Simulation summary

With PBEsol, we obtain for the (110) surface of β-HgS in F-43m (8.3 Å film) a mean distance to the nearest neighbour of 2.486 Å, a distance between the film's outermost nuclei of 6.625 Å and a shortest distance between two atoms of 2.483 Å.
With PBE, we obtain for the (010) surface of Fe$_{2}$CoPt in Immm (4.3-Å-thick slab) a mean distance to the nearest neighbour of 2.469 Å, a distance between the film's outermost nuclei of 2.521 Å and a shortest distance between two atoms of 2.456 Å.